Calculated properties

Formula, Space group, Method, Volume [Å³ per atom]
Al3As4B3Sb2, "P3m1, #156", MACE-MPA-0 (machine-learned potential), 20.2